Simulation summary

Ta4MoWCo2 (space group P4/mmm), 1 + 1 superlattice; GGA-PBEsol; density of states within about 0.4 eV of the Fermi energy: 0.703 states/eV per atom; electron spin polarization in an energy window around E_F: 23.51 %; maximum site-projected spin moment: 1.069 μB
orthorhombic InAgAu₂ (space group Pmm2); PBE+D4; density of states within about 0.4 eV of the Fermi energy: 0.262 states/eV per atom
monoclinic NiCoGeSi (space group P2₁/m), superlattice with 1/1 periodicity; GGA-PBE; density of states within about 0.4 eV of the Fermi energy: 0.441 states/eV per atom
Ti2TaNbCu2Ru2 (space group Pmm2), 2 + 2 superlattice; r²SCAN; density of states within about 0.4 eV of the Fermi energy: 0.634 states/eV per atom
tetragonal WSi2 (space group I4/mmm); LDA; density of states within about 0.4 eV of the Fermi energy: 0.133 states/eV per atom
Ta3AsP2 (space group Imm2); GGA-PBE; density of states within about 0.4 eV of the Fermi energy: 0.190 states/eV per atom
orthorhombic Nb₃AsP₂ (space group Imm2); GGA-PBE; density of states within about 0.4 eV of the Fermi energy: 0.286 states/eV per atom
orthorhombic PtNiFe₄B₆ (space group Amm2), superlattice with 1/1 periodicity; LDA (remark: doubtful: the average over energy may be far from the value at the Fermi level itself, and can even change the other way); density of states within about 0.4 eV of the Fermi energy: 0.634 states/eV per atom; electron spin polarization in an energy window around E_F: -26.32 %
tetragonal InBSb₂ (space group P4̄m2); rev-vdW-DF2; density of states within about 0.4 eV of the Fermi energy: 0.199 states/eV per atom
monoclinic PtNiPd₂Ge₄ (space group Pm), superlattice with 2/2 periodicity; GGA-PBEsol; density of states within about 0.4 eV of the Fermi energy: 0.285 states/eV per atom
orthorhombic WMnSi₂ (space group Amm2); GGA-PBE; density of states within about 0.4 eV of the Fermi energy: 0.702 states/eV per atom
hexagonal Ni₂FeMnGe₂ (space group P6̄m2), superlattice with 2/2 periodicity; GGA-PBE; density of states within about 0.4 eV of the Fermi energy: 0.804 states/eV per atom; electron spin polarization in an energy window around E_F: -35.51 %; maximum site-projected spin moment: 2.858 μB
hexagonal Ag₃Li (space group P6₃/mmc); GGA-PBEsol; density of states within about 0.4 eV of the Fermi energy: 0.291 states/eV per atom
Ge3Sn (space group P3m1); rVV10; density of states within about 0.4 eV of the Fermi energy: 0.135 states/eV per atom
orthorhombic NiPdCoFe (space group Pmmm); GGA-PBE; density of states within about 0.4 eV of the Fermi energy: 0.767 states/eV per atom; electron spin polarization in an energy window around E_F: -59.01 %; maximum site-projected spin moment: 2.899 μB
orthorhombic ZrTiSi (space group Cmcm); r²SCAN; density of states within about 0.4 eV of the Fermi energy: 1.060 states/eV per atom
triclinic Ni₂RuPtSi₂Ge₂ (space group P1), superlattice with 2/2 periodicity; GGA-PBEsol; density of states within about 0.4 eV of the Fermi energy: 0.364 states/eV per atom
tetragonal ordered Zn₀.₅Cd₀.₅S (space group P4/mmm), superlattice with 1/1 periodicity; GGA-PBEsol; density of states within about 0.4 eV of the Fermi energy: 0.128 states/eV per atom
trigonal Cd₂EuSbAs (space group P3̄m1), superlattice with 2/2 periodicity; GGA-PBE; density of states within about 0.4 eV of the Fermi energy: 0.578 states/eV per atom; electron spin polarization in an energy window around E_F: 77.25 %; maximum site-projected spin moment: 6.604 μB
NbVW2Ge4Si4 (space group Pmma), 2 + 2 superlattice; GGA-PBEsol; density of states within about 0.4 eV of the Fermi energy: 0.312 states/eV per atom
orthorhombic AlCuCoAs (space group Pmn2₁); GGA-PBE; density of states within about 0.4 eV of the Fermi energy: 0.454 states/eV per atom
monoclinic Sn₂CuCoAg₄ (space group Pm), superlattice with 1/1 periodicity; GGA-PBEsol; density of states within about 0.4 eV of the Fermi energy: 0.520 states/eV per atom; electron spin polarization in an energy window around E_F: -21.81 %; maximum site-projected spin moment: 0.635 μB
InAlGaN2Sb (space group Cm), 1 + 1 superlattice; PBE+D3(BJ); density of states within about 0.4 eV of the Fermi energy: 0.182 states/eV per atom
monoclinic Hf₂S₂SeTe (space group Cm); LDA; density of states within about 0.4 eV of the Fermi energy: 0.185 states/eV per atom